Calculated properties

Calculations on S trapped at a vacancy of N in ZrN (space group Fm-3m) with PBEsol on rescaled r²SCAN geometries (remark: not checked against measurements; the lowest interstitial has a host atom off its site, which may take a high barrier to reach; in the undisturbed crystal it would dissolve less, bind to vacancies much more strongly and perhaps move faster; the small cell strains the interstitial, raising its energy) yield a log10 of the vacancies per host atom needed to trap half of the S (100 °C) of -82.1, a log10 of the vacancies per host atom needed to trap half of the S (400 °C) of -45.0 and a log10 of the vacancies per host atom needed to trap half of the S (800 °C) of -27.8.